First-principles data

* GaCrMoO6 [P42nm]: r2SCAN+U u_rms,∥c(Ga, 298 K) 0.056 Å, rms thermal displacement of Ga atoms normal to the c axis at 298 K 0.072 Å, u_rms,∥c(Cr, 298 K) 0.051 Å, rms thermal displacement of Cr atoms normal to the c axis at 298 K 0.058 Å, u_rms,∥c(Mo, 298 K) 0.052 Å, rms thermal displacement of Mo atoms normal to the c axis at 298 K 0.059 Å
* tetragonal Li2AgSbS4 [I-4]: r2SCAN meta-GGA u_rms,∥c(Li, 298 K) 0.165 Å, rms thermal displacement of Li atoms normal to the c axis at 298 K 0.161 Å, u_rms,∥c(Ag, 298 K) 0.166 Å, rms thermal displacement of Ag atoms normal to the c axis at 298 K 0.182 Å, u_rms,∥c(Sb, 298 K) 0.109 Å, rms thermal displacement of Sb atoms normal to the c axis at 298 K 0.113 Å
* trigonal NiTi3S6 [P-31c]: r2SCAN meta-GGA u_rms,∥c(Ni, 298 K) 0.088 Å, rms thermal displacement of Ni atoms normal to the c axis at 298 K 0.097 Å, u_rms,∥c(Ti, 298 K) 0.084 Å, rms thermal displacement of Ti atoms normal to the c axis at 298 K 0.086 Å, u_rms,∥c(S, 298 K) 0.077 Å, rms thermal displacement of S atoms normal to the c axis at 298 K 0.076 Å
* orthorhombic Ba2MgAsP [Cmc21]: r2SCAN+rVV10 rms displacement u_rms of Ba along [100] at T = 298 K 0.101 Å, RMS atomic displacement (Ba, b axis, 298 K) 0.110 Å, u_rms,∥c(Ba, 298 K) 0.107 Å, rms displacement u_rms of Mg along [100] at T = 298 K 0.098 Å, RMS atomic displacement (Mg, b axis, 298 K) 0.110 Å, u_rms,∥c(Mg, 298 K) 0.117 Å
* melilite-type Gd2Be2GeO7: r2SCAN meta-GGA u_rms,∥c(O, 298 K) 0.071 Å, rms thermal displacement of O atoms normal to the c axis at 298 K 0.077 Å
* trigonal K2LiCoH6 [P-3m1]: r2SCAN meta-GGA u_rms,∥c(H, 298 K) 0.172 Å, rms thermal displacement of H atoms normal to the c axis at 298 K 0.176 Å
* rhombohedral MnHf4(PO4)6 [R-3]: r2SCAN+U u_rms,∥c(O, 298 K) 0.109 Å, rms thermal displacement of O atoms normal to the c axis at 298 K 0.107 Å
* rhombohedral MgIn4SnSe8 [R3m]: r2SCAN+rVV10 u_rms,∥c(Mg, 298 K) 0.138 Å, rms thermal displacement of Mg atoms normal to the c axis at 298 K 0.123 Å, u_rms,∥c(In, 298 K) 0.158 Å, rms thermal displacement of In atoms normal to the c axis at 298 K 0.125 Å, u_rms,∥c(Sn, 298 K) 0.128 Å, rms thermal displacement of Sn atoms normal to the c axis at 298 K 0.161 Å
* orthorhombic BiMg2O2(PO4) [Pnma]: r2SCAN meta-GGA rms displacement u_rms of P along [100] at T = 298 K 0.072 Å, RMS atomic displacement (P, b axis, 298 K) 0.065 Å, u_rms,∥c(P, 298 K) 0.078 Å, rms displacement u_rms of O along [100] at T = 298 K 0.108 Å, RMS atomic displacement (O, b axis, 298 K) 0.093 Å, u_rms,∥c(O, 298 K) 0.100 Å
* tetragonal CaZn2Al2 [I4/mmm]: r2SCAN meta-GGA u_rms,∥c(Ca, 298 K) 0.103 Å, rms thermal displacement of Ca atoms normal to the c axis at 298 K 0.093 Å, u_rms,∥c(Zn, 298 K) 0.086 Å, rms thermal displacement of Zn atoms normal to the c axis at 298 K 0.096 Å, u_rms,∥c(Al, 298 K) 0.094 Å, rms thermal displacement of Al atoms normal to the c axis at 298 K 0.090 Å
* Nb3AsTe3 [P63/m]: r2SCAN meta-GGA u_rms,∥c(Nb, 298 K) 0.073 Å, rms thermal displacement of Nb atoms normal to the c axis at 298 K 0.072 Å, u_rms,∥c(As, 298 K) 0.060 Å, rms thermal displacement of As atoms normal to the c axis at 298 K 0.071 Å, u_rms,∥c(Te, 298 K) 0.073 Å, rms thermal displacement of Te atoms normal to the c axis at 298 K 0.079 Å
* orthorhombic BaYCuTe3 [Cmcm]: r2SCAN+rVV10 rms displacement u_rms of Cu along [100] at T = 298 K 0.148 Å, RMS atomic displacement (Cu, b axis, 298 K) 0.134 Å, u_rms,∥c(Cu, 298 K) 0.138 Å, rms displacement u_rms of Te along [100] at T = 298 K 0.099 Å, RMS atomic displacement (Te, b axis, 298 K) 0.105 Å, u_rms,∥c(Te, 298 K) 0.106 Å
* AlSiTe [R-3m]: r2SCAN+rVV10 u_rms,∥c(Al, 298 K) 0.110 Å, rms thermal displacement of Al atoms normal to the c axis at 298 K 0.105 Å, u_rms,∥c(Si, 298 K) 0.105 Å, rms thermal displacement of Si atoms normal to the c axis at 298 K 0.090 Å, u_rms,∥c(Te, 298 K) 0.117 Å, rms thermal displacement of Te atoms normal to the c axis at 298 K 0.098 Å
* Cs2CaH4 [I4/mmm]: r2SCAN meta-GGA u_rms,∥c(Cs, 298 K) 0.155 Å, rms thermal displacement of Cs atoms normal to the c axis at 298 K 0.157 Å, u_rms,∥c(Ca, 298 K) 0.132 Å, rms thermal displacement of Ca atoms normal to the c axis at 298 K 0.117 Å, u_rms,∥c(H, 298 K) 0.202 Å, rms thermal displacement of H atoms normal to the c axis at 298 K 0.204 Å
* rhombohedral Mg4SnSi [R-3m]: r2SCAN meta-GGA u_rms,∥c(Mg, 298 K) 0.104 Å, rms thermal displacement of Mg atoms normal to the c axis at 298 K 0.108 Å, u_rms,∥c(Sn, 298 K) 0.088 Å, rms thermal displacement of Sn atoms normal to the c axis at 298 K 0.095 Å, u_rms,∥c(Si, 298 K) 0.089 Å, rms thermal displacement of Si atoms normal to the c axis at 298 K 0.093 Å
* triclinic RePCl9 [P-1]: r2SCAN+rVV10 rms displacement u_rms of Cl along [100] at T = 298 K 0.162 Å, RMS atomic displacement (Cl, b axis, 298 K) 0.166 Å, u_rms,∥c(Cl, 298 K) 0.171 Å
* MnFeP4O12 [C2/c]: r2SCAN+U rms displacement u_rms of Mn along [100] at T = 298 K 0.094 Å, RMS atomic displacement (Mn, b axis, 298 K) 0.083 Å, u_rms,∥c(Mn, 298 K) 0.104 Å, rms displacement u_rms of Fe along [100] at T = 298 K 0.089 Å, RMS atomic displacement (Fe, b axis, 298 K) 0.085 Å, u_rms,∥c(Fe, 298 K) 0.090 Å
* triclinic Bi2CuF12 [P-1]: r2SCAN+rVV10 rms displacement u_rms of Bi along [100] at T = 298 K 0.108 Å, RMS atomic displacement (Bi, b axis, 298 K) 0.099 Å, u_rms,∥c(Bi, 298 K) 0.103 Å, rms displacement u_rms of Cu along [100] at T = 298 K 0.110 Å, RMS atomic displacement (Cu, b axis, 298 K) 0.098 Å, u_rms,∥c(Cu, 298 K) 0.107 Å
* orthorhombic Ta4BTe8 [Pbam]: r2SCAN+rVV10 rms displacement u_rms of Te along [100] at T = 298 K 0.094 Å, RMS atomic displacement (Te, b axis, 298 K) 0.086 Å, u_rms,∥c(Te, 298 K) 0.100 Å
* rhombohedral Nb6Zn7 [R-3m]: r2SCAN meta-GGA u_rms,∥c(Nb, 298 K) 0.061 Å, rms thermal displacement of Nb atoms normal to the c axis at 298 K 0.063 Å, u_rms,∥c(Zn, 298 K) 0.074 Å, rms thermal displacement of Zn atoms normal to the c axis at 298 K 0.069 Å
* orthorhombic Ba2MnZrSe5 [Cmc21]: r2SCAN+rVV10 rms displacement u_rms of Zr along [100] at T = 298 K 0.109 Å, RMS atomic displacement (Zr, b axis, 298 K) 0.102 Å, u_rms,∥c(Zr, 298 K) 0.116 Å, rms displacement u_rms of Se along [100] at T = 298 K 0.100 Å, RMS atomic displacement (Se, b axis, 298 K) 0.106 Å, u_rms,∥c(Se, 298 K) 0.113 Å
* tetragonal MgAs2O4 [P42/mbc]: r2SCAN meta-GGA u_rms,∥c(Mg, 298 K) 0.067 Å, rms thermal displacement of Mg atoms normal to the c axis at 298 K 0.092 Å, u_rms,∥c(As, 298 K) 0.080 Å, rms thermal displacement of As atoms normal to the c axis at 298 K 0.088 Å, u_rms,∥c(O, 298 K) 0.078 Å, rms thermal displacement of O atoms normal to the c axis at 298 K 0.108 Å
* lanarkite (Pb2O(SO4)): r2SCAN meta-GGA rms displacement u_rms of Pb along [100] at T = 298 K 0.117 Å, RMS atomic displacement (Pb, b axis, 298 K) 0.138 Å, u_rms,∥c(Pb, 298 K) 0.123 Å, rms displacement u_rms of S along [100] at T = 298 K 0.100 Å, RMS atomic displacement (S, b axis, 298 K) 0.135 Å, u_rms,∥c(S, 298 K) 0.121 Å
* orthorhombic Gd2IrO6 [P212121]: r2SCAN meta-GGA rms displacement u_rms of Gd along [100] at T = 298 K 0.070 Å, RMS atomic displacement (Gd, b axis, 298 K) 0.069 Å, u_rms,∥c(Gd, 298 K) 0.070 Å, rms displacement u_rms of Ir along [100] at T = 298 K 0.057 Å, RMS atomic displacement (Ir, b axis, 298 K) 0.059 Å, u_rms,∥c(Ir, 298 K) 0.060 Å